Calculated properties

| Crystal | Symmetry | Case | Theory | Result |
|---|---|---|---|---|
| (112̄0) BaSrNF surface | R3m | d_slab = 5.8 Å | PBEsol | mean distance to the nearest neighbour 2.434 Å; distance between the film's outermost nuclei 4.039 Å; shortest distance between two atoms 2.328 Å |
| (100) beta-AgMgSb surface | P4/nmm | d_slab = 8.9 Å | PBE | mean distance to the nearest neighbour 2.837 Å; distance between the film's outermost nuclei 7.953 Å; shortest distance between two atoms 2.796 Å |
| (101̄0) NaLaTe₂ surface | R3̄m | d_slab = 6.6 Å | r2SCAN | mean distance to the nearest neighbour 3.058 Å; distance between the film's outermost nuclei 6.301 Å; shortest distance between two atoms 2.995 Å |
| alpha-titanium(III) chloride | - | sheet, 2L | r2SCAN+D3(BJ) | mean distance to the nearest neighbour 2.417 Å; height between the outermost atoms 8.631 Å; mean spacing of the layers 5.852 Å |